compound  system  functional  remark  result
clean (0001) facet of α-phase Al2O3  ordered monolayer of the phosphonic acid C12H24F3O3P (R-PO(OH)2 → RPO3H* + H*, R = 12,12,12-trifluorododecyl, H* on a surface anion), 3.83 molecules per nm², 3 per cell  r2SCAN+rVV10 on rev-vdW-DF2 geometries  this kind of calculation missed its lab check; such changes were mostly too negative; includes a rearrangement of the surface  work function shift ΔΦ on coating (vacuum-level step, excluding band bending) 0.61 eV
clean molybdenum (110) surface  ordered monolayer of the carboxylic acid C3H6O2 (R-COOH → RCOO* + ½ H2, R = ethyl), 4.77 molecules per nm², 1 per cell  r2SCAN+rVV10 on rev-vdW-DF2 geometries  this kind of calculation missed its lab check; such changes were mostly too negative; a carboxylate has bent over, and binds through its carbon too  work-function modification Δϕ due to the coating -0.96 eV
bare m-HfO2(001) surface  ordered monolayer of the amine C12H27N (R-NH2 → RNH2*, R = dodecyl), 3.79 molecules per nm², 1 per cell  r2SCAN+rVV10 on rev-vdW-DF2 geometries  this kind of calculation missed its lab check; such changes were mostly too negative  work function shift ΔΦ on coating (vacuum-level step, excluding band bending) -2.51 eV
clean copper (111) surface  ordered monolayer of the carboxylic acid C7H5F9O2 (R-COOH → RCOO* + ½ H2, R = 1H,1H,2H,2H-perfluorohexyl), 3.04 molecules per nm², 1 per cell  BEEF-vdW on rev-vdW-DF2 geometries  this kind of calculation missed its lab check; such changes were mostly too negative  work-function modification Δϕ due to the coating 0.19 eV
clean tungsten (110) surface  ordered monolayer of the phosphonic acid C6H7O3P (R-PO(OH)2 → RPO3* + H2, R = phenyl), 4.72 molecules per nm², 2 per cell  optB88-vdW on rev-vdW-DF2 geometries  this kind of calculation missed its lab check; such changes were mostly too negative; noisy by about 0.05 eV  work-function modification Δϕ due to the coating -1.73 eV
hydroxylated (0001) surface of α-quartz SiO2 (geminal silanols, 9.7 OH/nm²)  ordered monolayer of the aminosilane C6H17NSi (O-H* + R-SiMe2(NMe2) → O-SiMe2R* + HNMe2, R = ethyl), 1.95 molecules per nm², 2 per cell  BEEF-vdW on rev-vdW-DF2 geometries  this kind of calculation missed its lab check; such changes were mostly too negative  work function shift ΔΦ on coating (vacuum-level step, excluding band bending) -0.96 eV
clean silver (111) surface  ordered monolayer of the thiol C11H24S (R-SH → RS* + ½ H2, R = undecyl), 3.97 molecules per nm², 2 per cell  optB88-vdW on rev-vdW-DF2 geometries  this kind of calculation missed its lab check; without the metal adatoms that real thiolates bind; such changes were mostly too negative; noisy by about 0.05 eV  work-function modification Δϕ due to the coating -0.68 eV
bare (111) surface of Cu2O  ordered monolayer of the thiol C11H24S (R-SH → RS* + H*, R = undecyl, H* on a surface anion), 3.23 molecules per nm², 1 per cell  optB88-vdW on rev-vdW-DF2 geometries  this kind of calculation missed its lab check; such changes were mostly too negative; a non-stoichiometric surface may be more stable; includes a rearrangement of the surface  work function shift ΔΦ on coating (vacuum-level step, excluding band bending) -1.40 eV
clean anatase TiO2(101) surface  ordered monolayer of the phosphonic acid C12H11O3P (R-PO(OH)2 → RPO3H* + H*, R = biphenyl-4-yl, H* on a surface anion), 5.17 molecules per nm², 2 per cell  BEEF-vdW on rev-vdW-DF2 geometries  this kind of calculation missed its lab check; such changes were mostly too negative; not every molecule is bonded to the surface; protons moved, so the layer isn't quite the equation's product  work function shift ΔΦ on coating (vacuum-level step, excluding band bending) -1.72 eV
clean ruthenium (0001) surface  ordered monolayer of the alcohol C12H26O (R-OH → RO* + ½ H2, R = dodecyl), 4.54 molecules per nm², 2 per cell  r2SCAN+rVV10 on rev-vdW-DF2 geometries  this kind of calculation missed its lab check; such changes were mostly too negative  work-function modification Δϕ due to the coating -2.02 eV
bare (100) surface of TiN  ordered monolayer of the phosphonic acid C12H27O3P (R-PO(OH)2 → RPO3* + H2, R = dodecyl), 3.2 molecules per nm², 2 per cell  rev-vdW-DF2  this kind of calculation missed its lab check; such changes were mostly too negative  work-function modification Δϕ due to the coating 0.71 eV
Si(111), with one H on each top Si atom  ordered monolayer of the alkyne C6H10 (Si-H* + R-C≡CH → Si-CH=CHR*, R = butyl), 5.21 molecules per nm², 2 per cell  BEEF-vdW on rev-vdW-DF2 geometries  this kind of calculation missed its lab check; such changes were mostly too negative  work function shift ΔΦ on coating (vacuum-level step, excluding band bending) -1.15 eV